Calculated properties

O4RuZr (Cmmm, #65) was studied in r²SCAN, where its volume equals 11.8 Å³/atom.
Within r2SCAN+rVV10, O7Rh2W (P21/c, #14) is found to have a volume of 11.2 Å³/atom.